We ran HSE03 on a sheet of Sb2Te3 in R-3m (3 layers) and found that its ionization potential (IP) is 4.71 eV.
We ran rev-vdW-DF2 on a 2D sheet of CoSO in P3m1, no. 156 (2 layers) and found that its mean nearest-neighbour distance is 2.023 angstrom, its geometric thickness (center to center of the outermost atoms) is 6.849 angstrom and its average interlayer spacing is 4.629 angstrom.